Calculated properties

According to r²SCAN+rVV10//rev-vdW-DF2, bond scission in adsorbed CH$_2$C(C)C(C)CH$_2$ to give 2 CH$_2$CC* on the Al/Ru-terminated surface of RuAl(110) (remark: not checked against measurements; the slab's lower magnetic state isn't used) has a reaction energy for separately adsorbed reactants and products of 0.52 eV.